Q: What does DFT-HSE06 give for neutral O at an interstitial site in cubic Cs2PbPdCl6 (Fm-3m) (relative to the pure elements, supercell of 40 atoms) (remark: doubtful: it includes the strain energy of another functional's geometry)?
A: The formation enthalpy is 0.98 eV.

Q: What does rSCAN give for the cubic GaAlGe (110) surface (F-43m) (t_film = 11.0 Å) (remark: doubtful: it includes the strain energy of another functional's geometry)?
A: The surface energy γ is 0.63 J/m².

Q: What does DFT-HSE06 give for hexagonal W2Fe3P (P63/mmc)?
A: The total magnetic moment per atom is 1.43 μB per atom.

Q: What does TM give for As substituting for Nb in Nb (Im-3m) (12.5% As)?
A: The electronic density of states near the Fermi level (within about 0.4 eV) is 0.699 states/eV per atom.

Q: What does PBEsol0 give for a neutral As-on-Al antisite (site 4 of 7) in Al7P6As (R3m) (56-atom cell)?
A: The calculated E_LUMO − E_HOMO is 0.972 eV, the total spin moment ms of the cell is 0.000 μ_B and the maximum site-projected spin moment is 0.000 μ_B.

Task: estimate the DFT-PBEsol result for a Cd dopant on a Mg site in tetragonal Mg2Rh2Al (P4/mbm) (1 of 12 replaced).
Answer: electronic density of states near the Fermi level (within about 0.4 eV) 0.271 states/eV per atom

Task: estimate the DFT-r2SCAN result for tetragonal Sr4Zn4Bi3AsF4 (I4mm).
Answer: heat of formation -1.91 eV/atom

Q: What does DFT (LDA) give for the rhombohedral Y2PTe (11-20) surface (R-3m) (t_film = 8.1 Å)?
A: The calculated VBM–CBM gap is 0.00 eV.

Task: estimate the DFT-r2SCAN result for rhombohedral Hf3Rh4In (R-3m).
Answer: a-axis length 4.575 Å and c-axis length 22.67 Å

Q: What does DFT-PBEsol give for monoclinic Ba2EuCu6Al3 (C2/m)?
A: The total magnetic moment per atom is 0.59 μB per atom.

Task: estimate the DFT-PBEsol result for a Cd dopant on a Mg site in cubic CaMgAg4 (F-43m) (1 of 4 replaced).
Answer: ΔE_sub 0.09 eV

Task: estimate the DFT-HSE06 result for a neutral Ni-on-Rh antisite (next to 8 Ni and 4 Rh) in tetragonal Rh3Ni2 (I4/mmm) (Ni-rich limit, 25-atom supercell) (remark: doubtful: it includes the strain energy of another functional's geometry).
Answer: formation enthalpy -5.28 eV

Q: What does DFT-r2SCAN give for trigonal PdAg5Sn2 (P3m1)?
A: The heat of formation is 0.06 eV/atom.

Task: estimate the DFT-r2SCAN result for a neutral Pd vacancy (next to 4 Co, 4 Fe and 4 Pd) in Fe2Co3Pd3 (P-4m2) (32-atom cell).
Answer: electronic density of states near the Fermi level (within about 0.4 eV) 0.665 states/eV per atom, spin polarization ratio near the Fermi energy -61.38 %, total spin moment ms of the cell 50.91 μ_B and maximum site-projected spin moment 3.368 μ_B

Task: estimate the DFT-r2SCAN result for the tetragonal MnFePtNi3 (110) surface (P4mm) (t_film = 7.4 Å).
Answer: total magnetic moment per atom 1.55 μB per atom

Task: estimate the BEEF-vdW result for a neutral Zr vacancy in Sc4ZrN4 (I4/m) (36-atom cell, from the pure elements) (remark: doubtful: it includes the strain energy of another functional's geometry).
Answer: formation enthalpy 3.04 eV

Q: What does DFT (LDA) give for Ag substituting for Fe in FeSi (Pm-3m) (3.7% Ag) (remark: doubtful)?
A: The electronic density of states near the Fermi level (within about 0.4 eV) is 0.575 states/eV per atom.

Task: estimate the AM05 result for a Pd dopant on a Cd site in wurtzite CdSe (1 of 18 replaced) (remark: doubtful: it includes the strain energy of another functional's geometry).
Answer: ΔE_sub 2.27 eV

Q: What does DFT-r2SCAN give for a neutral Cr-on-Ir antisite (site 2 of 2) in TiCrIr6 (P-6m2) (24-atom cell)?
A: The spin polarization ratio near the Fermi energy is 12.45 % and the maximum site-projected spin moment is 2.564 μ_B.

Q: What does SevenNet-0+D3(BJ) (machine-learned potential) give for S substituting for P (next to 3 P) in P2Se (P21/m) (1 in 16)?
A: The ΔE_sub is 0.05 eV.

Measurements on SnSe2 (P-3m1) find an electron affinity of 5.18 eV (n-type).
Task: estimate the r²SCAN+D3(BJ) result for an atomically thin sheet of rhombohedral SnSe2 (R-3m) (number of layers: 3).
Answer: electron affinity χ 5.52 eV

Task: estimate the HISS+SOC result for a sheet of SnWMoS6 (Cm) (2 layers).
Answer: electron affinity χ 4.97 eV

Q: What does DFT-r2SCAN give for orthorhombic Ca4PbGeO8 (Cmmm)?
A: The me* is 0.46 m_e.

Q: What does DFT-PBEsol give for the (11-20) surface of NiAuAgIn2 (P3m1) (8.8 Å film)?
A: The workfunction is 4.49 eV.

Task: estimate the r²SCAN+rVV10 result for the tetragonal TiNiGe2 (101) surface (P4/nmm) (t_film = 10.1 Å).
Answer: surface energy γ 1.86 J/m²

Task: estimate the DFT-PBEsol result for an As dopant on a Te site (site 3 of 5) in triclinic IrTe2 (1 of 30 replaced).
Answer: electronic density of states near the Fermi level (within about 0.4 eV) 0.427 states/eV per atom

Q: What does DFT-r2SCAN give for orthorhombic TiPtGe2 (Pmc21)?
A: The V/N is 16.7 Å³/atom.

Q: What does DFT-PBEsol give for an In dopant on a Zn site in rhombohedral Sr3CoZnO6 (R-3c) (1 of 4 replaced)?
A: The ΔE_sub is -0.96 eV.

Task: estimate the DFT-r2SCAN result for a (100)-cut slab of IrB (about 8 Å thick, with rhodium in place of the outermost iridium).
Answer: workfunction 5.01 eV

Task: estimate the OFR2 result for Mg substituting for Nb in AlB2-type NbB2 (P6/mmm) (1 in 8).
Answer: electronic density of states near the Fermi level (within about 0.4 eV) 0.292 states/eV per atom

Q: What does LDA (VWN) give for the (010) surface of ZrTiPt2Si2 (Pmc21) (14.9 Å film)?
A: The electronic density of states near the Fermi level (within about 0.2 eV) is 0.597 states/eV per atom.

Q: What does N12 give for the tetragonal Ca4Zn3In (100) surface (I4/mmm) (t_film = 10.4 Å) (remark: doubtful)?
A: The electronic density of states near the Fermi level (within about 0.2 eV) is 0.644 states/eV per atom.